Relaxed structures from a DFT study of P on As's site at the perfect screw dislocation in GaAs (F-43m)

They can include metastable forms and reference structures, such as a clean host or a free molecule. Learned potentials proposed many of the starting structures, and made any amorphous part.

The defect in the dipole's cell (As287Ga288P, charge -1, net moment 1 μB), relaxed in r2SCAN:
576
Lattice="21.2493 -19.6576 2.0034 20.655 19.6576 -2.0062 0 0 16.0337" pbc="T T T"
Ga 30.107 10.233 -0.965
Ga 13.839 6.898 -0.678
As 13.84 9.353 -0.749
As 27.774 9.473 -0.748
As 25.465 6.181 -0.559
Ga 16.156 10.178 -0.595
Ga 23.127 10.258 -0.563
As 16.154 12.632 -0.557
Ga 25.431 13.557 -0.587
As 18.514 6.121 -0.501
Ga 20.825 6.961 -0.483
As 20.813 9.417 -0.525
As 23.116 12.715 -0.502
Ga 18.462 13.474 -0.47
Ga 18.544 3.669 -0.357
As 18.432 15.927 -0.325
Ga 20.731 16.781 -0.293
Ga 40.731 0.396 0.029
As 20.657 19.23 -0.022
Ga 5.789 0.483 0.117
Ga 29.959 0.567 0.232
As 25.703 -3.66 0.376
Ga 14.123 -2.955 0.384
As 5.688 2.923 0.388
Ga 35.969 3.595 0.442
Ga 28.023 -2.819 0.461
As 33.663 2.722 0.615
Ga 8.003 3.698 0.622
As 11.854 -3.882 0.696
As 8.01 6.163 0.734
As 30.406 -6.953 0.832
Ga 11.812 -6.298 0.777
Ga 31.288 6.948 0.913
As 10.336 9.404 0.983
As 31.292 9.409 0.988
As 9.46 -6.968 1.125
Ga 10.33 6.944 1.063
Ga 32.724 -6.17 1.181
As 32.718 -3.709 1.227
As 28.941 6.251 1.217
Ga 12.666 10.183 1.212
As 12.727 2.785 1.332
Ga 28.959 3.826 1.295
Ga 26.617 10.279 1.301
As 15.017 6.094 1.374
As 17.325 9.377 1.428
As 24.298 9.452 1.426
As 26.617 12.741 1.37
Ga 14.978 13.453 1.431
Ga 7.04 -2.768 1.532
Ga 15.032 3.636 1.522
As 21.994 6.153 1.53
Ga 17.334 6.922 1.478
Ga 24.307 6.995 1.455
Ga 19.638 10.216 1.479
As 19.625 12.671 1.53
Ga 21.934 13.513 1.527
As 4.739 -3.641 1.59
Ga 35.033 -2.934 1.574
As 26.668 2.899 1.575
As 10.712 -0.568 1.663
As 19.714 2.848 1.685
Ga 22.019 3.696 1.671
As 21.896 15.965 1.684
As 34.896 -0.495 1.919
Ga 12.946 0.37 1.92
Ga 26.614 0.427 1.897
As 17.503 -0.454 2.027
As 24.34 -0.4 1.98
Ga 2.279 0.436 2.01
Ga 19.797 0.401 1.975
Ga 37.211 0.36 2.008
As 6.958 -0.333 2.1
As 20.004 -16.812 2.3
Ga 22.305 -15.956 2.313
As 22.203 -3.694 2.285
Ga 17.573 -2.906 2.277
Ga 24.509 -2.839 2.321
As 22.282 -13.502 2.449
As 19.923 -6.991 2.443
Ga 22.234 -6.146 2.445
As 15.271 -3.754 2.406
As 37.159 2.803 2.398
Ga 4.532 3.731 2.41
Ga 17.62 -12.751 2.497
Ga 24.593 -12.664 2.519
As 17.618 -10.291 2.547
As 24.591 -10.207 2.547
Ga 19.932 -9.448 2.494
Ga 15.28 -6.208 2.543
As 15.306 -13.593 2.598
As 26.909 -6.91 2.601
As 29.267 -3.637 2.583
Ga 10.612 -2.914 2.616
Ga 26.904 -9.362 2.678
As 9.176 3.014 2.724
Ga 12.966 -9.481 2.765
As 12.97 -7.03 2.778
Ga 29.239 -6.095 2.773
Ga 30.075 0.59 2.775
Ga 32.472 3.625 2.759
As 32.477 6.095 2.844
Ga 30.114 10.242 3.046
Ga 9.076 0.609 3.071
As 11.524 6.111 3.137
As 33.915 -7.025 3.204
Ga 8.29 -6.101 3.194
Ga 31.581 -2.879 3.239
As 30.131 2.985 3.24
Ga 11.524 3.644 3.231
Ga 13.843 6.921 3.337
Ga 27.789 6.998 3.283
As 13.833 9.381 3.267
As 27.786 9.458 3.275
As 8.315 -3.63 3.367
Ga 16.153 10.192 3.414
Ga 23.123 10.251 3.446
Ga 25.426 13.548 3.413
As 18.506 6.111 3.506
As 25.472 6.18 3.451
Ga 20.819 6.955 3.523
As 20.809 9.411 3.481
As 16.143 12.646 3.45
As 23.113 12.707 3.504
Ga 18.453 13.484 3.54
As 36.212 -3.754 3.573
As 16.218 2.812 3.587
Ga 25.502 3.723 3.568
Ga 38.511 -2.908 3.699
Ga 3.541 -2.835 3.653
As 23.194 2.883 3.692
Ga 18.532 3.655 3.652
As 18.422 15.938 3.69
Ga 20.722 16.789 3.722
As 27.946 -0.321 3.855
As 38.443 -0.458 3.959
As 3.385 -0.395 3.996
As 20.967 -0.425 4.001
Ga 16.264 0.372 3.969
Ga 23.251 0.432 3.973
Ga 40.734 0.397 4.01
As 20.634 19.238 3.999
As 13.936 -0.483 4.071
Ga 33.824 0.315 4.058
Ga 5.652 0.44 4.08
As 31.603 -0.621 4.166
As 23.478 -16.773 4.293
Ga 18.814 -16.007 4.336
As 18.742 -3.729 4.294
Ga 21.044 -2.875 4.263
Ga 18.763 -6.183 4.442
As 25.711 -3.635 4.384
Ga 14.079 -2.928 4.391
Ga 28.021 -2.753 4.43
As 5.709 2.908 4.398
As 18.797 -13.548 4.48
As 25.762 -13.473 4.53
Ga 21.108 -12.701 4.462
As 21.105 -10.243 4.501
Ga 23.42 -9.399 4.535
As 16.454 -7.025 4.532
As 23.415 -6.941 4.474
Ga 35.96 3.611 4.469
Ga 16.456 -9.481 4.569
Ga 25.733 -6.092 4.561
Ga 14.142 -12.77 4.65
Ga 28.075 -12.649 4.7
As 14.146 -10.316 4.718
As 28.079 -10.197 4.704
As 11.745 -3.664 4.682
As 33.661 2.751 4.658
Ga 7.997 3.836 4.681
As 30.415 -6.955 4.845
Ga 11.76 -6.15 4.778
As 7.988 6.258 4.757
Ga 30.404 -9.408 4.933
Ga 31.286 6.925 4.918
As 10.34 9.42 4.991
As 31.289 9.391 4.992
As 9.452 -6.95 5.141
Ga 10.334 6.963 5.069
Ga 32.761 -6.247 5.197
As 32.775 -3.833 5.247
As 28.969 6.139 5.241
Ga 12.665 10.197 5.249
Ga 26.607 10.284 5.302
As 12.721 2.735 5.37
Ga 28.98 3.661 5.364
As 15.012 6.076 5.381
As 17.324 9.374 5.431
As 24.295 9.444 5.433
As 26.601 12.737 5.379
Ga 7.058 -2.81 5.506
Ga 15.029 3.611 5.538
As 21.99 6.152 5.535
Ga 17.33 6.916 5.485
Ga 24.303 6.986 5.462
Ga 19.638 10.216 5.485
As 19.629 12.673 5.532
Ga 14.979 13.453 5.454
Ga 21.941 13.518 5.531
As 4.744 -3.656 5.589
Ga 35.05 -2.942 5.591
As 26.653 2.913 5.591
Ga 9.039 0.557 5.676
As 19.714 2.848 5.687
Ga 22.02 3.698 5.671
As 21.907 15.974 5.686
Ga 19.784 0.397 5.947
Ga 26.781 0.47 5.854
As 17.5 -0.463 5.971
As 35.083 -0.5 5.968
As 6.832 -0.389 6.029
As 24.461 -0.381 5.988
Ga 37.332 0.359 6.024
Ga 12.85 0.329 6.134
Ga 2.273 0.438 6.054
As 20.001 -16.812 6.303
Ga 22.303 -15.962 6.315
As 22.219 -3.683 6.302
Ga 17.563 -2.911 6.269
Ga 24.528 -2.825 6.335
As 15.263 -3.763 6.386
As 37.184 2.802 6.4
Ga 4.528 3.731 6.391
As 22.286 -13.506 6.454
Ga 17.621 -12.743 6.51
Ga 24.597 -12.661 6.528
Ga 19.935 -9.441 6.506
As 19.93 -6.984 6.457
Ga 15.277 -6.218 6.537
Ga 22.243 -6.138 6.456
As 15.309 -13.582 6.62
As 17.622 -10.283 6.561
As 24.592 -10.206 6.554
As 26.91 -6.919 6.604
As 29.248 -3.628 6.58
Ga 12.96 -9.488 6.739
Ga 26.911 -9.376 6.679
As 12.96 -7.032 6.724
As 9.17 2.871 6.655
Ga 29.232 -6.084 6.774
Ga 10.609 -3.016 6.828
Ga 32.427 3.61 6.805
As 32.46 6.086 6.862
Ga 30.108 10.228 7.049
As 10.695 -0.59 7.085
As 31.673 -0.519 7.055
As 11.509 6.106 7.138
Ga 8.268 -6.11 7.213
Ga 31.583 -2.931 7.173
Ga 11.48 3.643 7.205
As 33.912 -7.01 7.261
Ga 13.839 6.899 7.342
Ga 27.782 7.006 7.251
As 13.84 9.354 7.274
As 27.778 9.457 7.264
As 8.271 -3.652 7.405
As 30.124 2.83 7.363
Ga 16.157 10.179 7.422
Ga 25.431 13.557 7.426
As 18.513 6.121 7.513
As 25.471 6.174 7.456
Ga 20.825 6.961 7.531
As 20.813 9.417 7.489
Ga 23.127 10.258 7.451
As 16.155 12.632 7.456
As 23.116 12.715 7.512
Ga 18.462 13.476 7.548
As 36.209 -3.755 7.602
As 16.243 2.815 7.601
Ga 25.495 3.716 7.604
Ga 38.506 -2.907 7.723
Ga 3.556 -2.825 7.654
As 23.183 2.884 7.696
Ga 18.543 3.668 7.657
As 18.431 15.929 7.698
Ga 20.731 16.783 7.728
Ga 23.24 0.432 7.938
As 38.441 -0.46 8.019
As 3.484 -0.381 8.008
As 20.939 -0.421 7.989
As 27.808 -0.386 7.98
Ga 33.778 0.3 7.972
Ga 16.428 0.378 7.97
Ga 40.722 0.398 8.044
As 20.658 19.233 7.99
As 14.186 -0.506 8.057
Ga 5.787 0.484 8.132
As 23.472 -16.768 8.303
Ga 18.824 -15.998 8.344
As 18.726 -3.722 8.298
Ga 21.03 -2.87 8.264
Ga 18.753 -6.178 8.449
As 25.71 -3.656 8.402
Ga 14.123 -2.957 8.4
Ga 30.023 0.514 8.45
As 5.688 2.924 8.404
As 18.806 -13.543 8.487
As 25.765 -13.471 8.541
Ga 21.114 -12.7 8.467
As 21.109 -10.244 8.508
Ga 23.422 -9.402 8.544
As 16.441 -7.018 8.541
As 23.415 -6.948 8.484
Ga 28.029 -2.805 8.481
Ga 35.975 3.608 8.463
Ga 16.445 -9.477 8.578
Ga 25.731 -6.107 8.569
Ga 8.003 3.699 8.638
Ga 14.126 -12.758 8.662
Ga 28.072 -12.626 8.743
As 14.124 -10.291 8.727
As 28.079 -10.177 8.729
As 11.853 -3.884 8.712
As 33.679 2.736 8.653
Ga 11.811 -6.3 8.793
As 8.01 6.165 8.75
Ga 30.411 -9.397 8.944
As 30.411 -6.935 8.852
Ga 31.289 6.947 8.927
As 10.338 9.406 8.997
As 31.292 9.408 9.005
As 9.46 -6.973 9.14
Ga 10.331 6.946 9.079
Ga 32.724 -6.141 9.22
As 28.942 6.25 9.241
Ga 12.666 10.186 9.236
As 32.71 -3.671 9.314
As 12.728 2.784 9.348
Ga 28.962 3.824 9.317
Ga 26.618 10.278 9.309
As 15.02 6.09 9.389
As 17.328 9.375 9.442
As 24.298 9.451 9.439
As 26.617 12.741 9.382
Ga 14.985 13.443 9.449
Ga 7.04 -2.768 9.547
Ga 15.032 3.633 9.537
As 21.994 6.152 9.543
Ga 17.335 6.92 9.493
Ga 24.307 6.993 9.466
Ga 19.64 10.214 9.494
As 19.628 12.669 9.544
Ga 21.936 13.512 9.542
As 4.739 -3.64 9.604
Ga 35.035 -2.932 9.609
As 26.669 2.902 9.603
As 10.712 -0.569 9.678
As 19.712 2.848 9.698
Ga 22.017 3.696 9.682
As 21.9 15.965 9.699
Ga 12.946 0.369 9.935
Ga 26.61 0.43 9.916
As 17.502 -0.455 10.039
As 34.937 -0.489 9.978
As 24.338 -0.399 10.002
Ga 2.28 0.438 10.024
Ga 19.796 0.4 9.982
Ga 37.239 0.371 10.045
As 6.958 -0.333 10.115
As 20.005 -16.808 10.314
Ga 22.306 -15.954 10.328
As 22.2 -3.693 10.303
Ga 17.572 -2.906 10.291
Ga 24.504 -2.838 10.338
As 15.27 -3.754 10.421
As 37.175 2.814 10.414
Ga 4.533 3.733 10.426
As 22.284 -13.499 10.464
Ga 17.624 -12.745 10.515
Ga 24.595 -12.66 10.536
Ga 19.933 -9.445 10.511
As 19.924 -6.989 10.46
Ga 22.234 -6.145 10.461
As 15.312 -13.584 10.617
As 17.621 -10.286 10.564
As 24.596 -10.202 10.564
As 26.916 -6.9 10.62
Ga 15.28 -6.208 10.558
As 29.293 -3.618 10.63
Ga 10.612 -2.915 10.632
Ga 26.91 -9.354 10.695
As 9.176 3.013 10.739
Ga 12.966 -9.481 10.781
As 12.969 -7.029 10.794
Ga 29.248 -6.083 10.798
Ga 32.482 3.639 10.77
As 32.476 6.105 10.865
Ga 29.997 0.62 10.993
Ga 9.076 0.608 11.086
Ga 30.113 10.246 11.06
As 33.919 -7.02 11.228
Ga 8.29 -6.101 11.208
Ga 11.525 3.642 11.246
As 11.524 6.108 11.152
As 30.129 3.029 11.295
Ga 27.779 7.017 11.292
As 13.838 9.371 11.28
As 27.782 9.471 11.288
As 8.315 -3.63 11.382
Ga 31.614 -2.928 11.404
Ga 13.845 6.914 11.352
Ga 16.158 10.186 11.43
Ga 25.427 13.548 11.427
As 18.506 6.11 11.522
As 25.467 6.186 11.467
Ga 20.819 6.954 11.537
As 20.81 9.41 11.497
Ga 23.124 10.25 11.46
As 16.15 12.639 11.467
As 23.115 12.706 11.519
As 36.212 -3.765 11.598
As 16.218 2.81 11.603
Ga 25.49 3.729 11.585
Ga 18.459 13.478 11.557
Ga 38.512 -2.91 11.726
Ga 3.544 -2.834 11.668
As 23.184 2.887 11.707
Ga 18.531 3.654 11.667
As 18.431 15.932 11.706
Ga 20.729 16.787 11.739
As 27.885 -0.337 11.92
As 38.469 -0.46 11.984
As 3.387 -0.395 12.01
As 20.951 -0.427 12.012
Ga 16.264 0.371 11.983
Ga 23.226 0.437 11.982
Ga 40.755 0.398 12.031
As 20.646 19.236 12.02
As 13.936 -0.483 12.087
Ga 5.653 0.44 12.095
Ga 33.901 0.361 12.095
As 23.48 -16.77 12.308
As 18.737 -3.729 12.31
Ga 21.038 -2.875 12.278
As 31.664 -0.575 12.341
Ga 18.826 -16.001 12.353
As 25.696 -3.64 12.404
Ga 14.079 -2.928 12.407
As 5.709 2.908 12.414
As 18.802 -13.543 12.497
As 25.764 -13.47 12.546
Ga 21.113 -12.699 12.478
As 21.106 -10.242 12.517
As 16.453 -7.023 12.548
As 23.412 -6.943 12.491
Ga 18.762 -6.183 12.458
Ga 28.004 -2.773 12.461
Ga 35.985 3.626 12.482
Ga 16.457 -9.478 12.585
Ga 23.421 -9.4 12.551
Ga 25.728 -6.097 12.578
Ga 14.144 -12.765 12.666
Ga 28.079 -12.645 12.716
As 14.146 -10.311 12.735
As 28.085 -10.192 12.721
As 11.745 -3.663 12.698
As 33.681 2.781 12.671
Ga 7.997 3.835 12.697
Ga 11.76 -6.149 12.794
As 7.989 6.256 12.773
Ga 30.414 -9.406 12.949
As 30.426 -6.949 12.863
Ga 31.282 6.939 12.932
As 10.341 9.414 13.007
As 31.288 9.402 13.009
Ga 10.335 6.958 13.084
As 9.452 -6.946 13.157
Ga 32.768 -6.215 13.211
P 32.801 -3.867 13.286
As 28.953 6.185 13.26
Ga 12.667 10.189 13.254
Ga 26.604 10.291 13.319
As 12.721 2.735 13.387
Ga 28.95 3.725 13.368
As 15.014 6.073 13.398
As 17.326 9.371 13.449
As 26.6 12.742 13.396
Ga 7.06 -2.81 13.522
Ga 17.331 6.913 13.503
Ga 24.299 6.99 13.479
As 24.293 9.448 13.45
Ga 19.641 10.213 13.502
Ga 14.984 13.443 13.469
Ga 21.943 13.516 13.548
As 4.746 -3.656 13.604
Ga 35.014 -2.986 13.601
As 26.639 2.922 13.607
Ga 15.03 3.609 13.556
As 21.987 6.154 13.552
As 19.633 12.669 13.551
Ga 9.04 0.557 13.692
As 19.71 2.848 13.704
Ga 22.015 3.7 13.689
As 21.912 15.971 13.703
Ga 26.707 0.476 13.881
As 17.495 -0.462 13.989
As 35.124 -0.532 13.971
As 6.832 -0.389 14.045
As 24.41 -0.383 14.002
Ga 19.777 0.399 13.964
Ga 37.367 0.357 14.045
Ga 2.281 0.437 14.073
Ga 12.851 0.329 14.151
As 20.008 -16.812 14.321
Ga 22.308 -15.962 14.333
As 22.208 -3.685 14.318
Ga 17.562 -2.911 14.287
As 15.262 -3.762 14.403
Ga 24.513 -2.826 14.353
As 37.189 2.797 14.416
Ga 4.529 3.729 14.409
As 22.287 -13.506 14.471
Ga 17.628 -12.738 14.526
Ga 24.597 -12.663 14.545
Ga 19.936 -9.44 14.523
As 19.927 -6.984 14.474
Ga 22.239 -6.14 14.473
As 15.316 -13.572 14.636
As 17.623 -10.28 14.578
As 24.59 -10.21 14.571
As 26.901 -6.93 14.621
Ga 15.277 -6.216 14.554
As 29.237 -3.659 14.592
Ga 26.909 -9.385 14.697
As 12.96 -7.028 14.741
As 9.17 2.871 14.672
Ga 12.961 -9.484 14.756
Ga 29.223 -6.113 14.792
Ga 10.61 -3.015 14.846
Ga 32.434 3.632 14.805
As 31.645 -0.603 14.92
As 32.459 6.1 14.875
Ga 31.596 -3.041 15.12
As 10.696 -0.589 15.102
Ga 8.269 -6.108 15.23
Ga 11.48 3.643 15.222
As 11.508 6.105 15.155
As 33.917 -7.019 15.261
As 30.115 2.884 15.33
Ga 27.77 7.027 15.275
As 8.272 -3.65 15.423
As 36.207 -3.765 15.607
As 16.243 2.816 15.62
Ga 25.486 3.724 15.62
Ga 38.507 -2.914 15.73
Ga 3.56 -2.827 15.671
As 23.177 2.886 15.714
Ga 33.794 0.307 15.899
As 38.454 -0.469 16.04
As 3.487 -0.384 16.028
As 20.925 -0.422 16.01
As 27.757 -0.403 15.958
Ga 16.429 0.379 15.99
Ga 23.22 0.434 15.963
As 14.187 -0.505 16.076
As 23.474 -16.77 16.322
As 18.723 -3.723 16.316
Ga 21.026 -2.871 16.284
Ga 18.831 -16 16.362
As 18.806 -13.545 16.504
Ga 21.115 -12.702 16.484
As 21.107 -10.246 16.525
As 23.41 -6.951 16.5
Ga 18.752 -6.178 16.467
As 25.764 -13.474 16.558
Ga 16.446 -9.476 16.596
Ga 23.42 -9.405 16.561
As 16.44 -7.017 16.558
Ga 25.725 -6.112 16.586
Ga 14.129 -12.753 16.678
As 14.125 -10.288 16.743
As 28.076 -10.184 16.747
Ga 28.071 -12.631 16.76
Ga 30.41 -9.411 16.961
